compound	space group	theory	result
MnFe7	Im-3m	DFT (r2SCAN)	bulk modulus 160 GPa
BaHfO2(O2)	P42/mmc	r²SCAN+U	computed least direct gap 3.36 eV